WC gives CsCl-type iron monosilicide ((111) in-plane biaxial strain of +2%) a V/N of 10.6 Å3/atom.
DFT-PBEsol predicts that tetragonal H2 I4 K1 Tl1 (I422, #97) has a G_Hill of 6.38 GPa, a VRH-averaged elastic modulus E of 16.51 GPa, a c11 of 26.13 GPa, a c12 of 14.10 GPa and a c13 of 8.55 GPa.
PBEsol+DMFT gives tetragonal Ir1 Rh1 Sn1 Ti1 (I-4m2, #119) a highest long-lived on-site d-electron moment in the paramagnetic (PM) phase of 0.094 Bohr magnetons, a max. d-shell μ_inst of 1.538 Bohr magnetons and a ratio of the quasiparticle effective mass to the band mass of 1.112.
PET-OMat-S (machine-learned potential) gives cubic Al1 In3 P4 (Pm-3m, #221) a lowest zone-centre optic mode frequency (negative when imaginary) of -82.78 1/cm.
hybrid DFT (HSE06) predicts that tetragonal Ta3 W2 Zr1 (P4/mmm, #123) (ε_[001] = +1%, uniaxial) has a V/N of 18.1 Å3/atom.
Tersoff (force field) predicts that wurtzite BeO (P63mc) (-2.25% uniaxial strain along [0001], other dimensions held) has an elastic strain energy of 6.017 meV/atom and a uniaxial stress (+ tensile, − compressive) of -11.71 GPa.
vdW-DF-C09 predicts that orthorhombic Ba2 O3 Sr2 (Cmm2, #35) has a formation enthalpy of -2.39 eV atom⁻¹.
r2SCAN+SOC predicts that tetragonal Ga1 Hf2 Nb2 (I4/mmm, #139) has a N(E) within ~0.2 eV of EF of 0.858 states/eV per atom.
GFN1-xTB (tight binding) gives monoclinic C1 Ge3 Si6 (Cm, #8) (ε_[001] = -3%, uniaxial) a calculated Eg^dir of 0.369 eV.
r2SCAN0 predicts that SnHf2SiO8 (Cmmm) (on the lattice of SnGe2SiO8) has a calculated Eg^dir of 5.356 eV.
r2SCAN+rVV10 gives Ni2In3 (P-3m1) (+1.6% uniaxial strain along [11-20], other dimensions held) a N(E) within ~0.2 eV of EF of 0.318 states/eV per atom, an elastic strain energy of 2.435 meV/atom and a uniaxial stress (+ tensile, − compressive) of 2.704 GPa.
DFT-PBEsol gives ScRhNiCu (F-43m) (remark: without LO-TO splitting) a highest phonon wavenumber at q = 0 (without LO–TO splitting) of 231 1/cm.
PET-OMAD-S+D3(BJ) (machine-learned potential) predicts that rhombohedral Cd3 Mg1 Te4 (R3m, #160) has a V/N of 32.7 Å3/atom.
DFT-PBEsol predicts that Zr2TiZn (P4/mmm) has a formation enthalpy of -0.12 eV atom⁻¹.
DFT-PBEsol gives orthorhombic Ag1 Se3 Sr1 Y1 (Cmcm, #63) a me* of 0.73 m_0.
MEAM (force field) gives MoPt2-type VPt2 (Immm) (-0.75% biaxial strain in the (010) plane) an elastic strain energy of 2.087 meV/atom and a ⟨σ∥⟩ (tension positive) of -2.980 GPa.
hybrid DFT (HSE06) gives rhombohedral Cd4 Mg1 Se1 Te4 (R3m, #160) a calculated Eg^dir of 1.399 eV.
DFT (LDA) gives orthorhombic diplatinum silicide (Immm, #71) (at the lattice parameters of Cu2Si) a lowest zone-centre optic mode frequency (negative when imaginary) of 126.2 1/cm.
DFT-PBEsol gives cubic Ba3 F8 Ra1 (Pm-3m, #221) an incompressibility of 60 GPa.
DFT (r2SCAN) gives CaCdSi (P4/nmm) (on the lattice of CaMgSi) (remark: doubtful) an electron-phonon resistivity at 300 K of 82.0 μΩ·cm.
DFT-PBEsol predicts that tetragonal Pt1 Ta1 Zr1 (P4/nmm, #129) has a c33 of 185.4 GPa, a c44 of 43.71 GPa, a Hill-averaged Poisson ratio of 0.403, a longitudinal wave velocity of the polycrystalline aggregate of 3.949 km s⁻¹, an isotropic aggregate VS of 1.589 km s⁻¹ and a Debye temperature derived from elastic moduli of 202.3 K.
DFT (r2SCAN) gives tetragonal Ag1 As1 In2 S2 (I-4m2, #119) a V/N of 25.9 Å3/atom.
DFT (r2SCAN) predicts that Ga8P7As (R3m) has a calculated bandgap of 1.62 eV.
DFT-PBEsol predicts that tetragonal Al2 S1 Si1 (I-42d, #122) has a formation enthalpy of -0.34 eV atom⁻¹.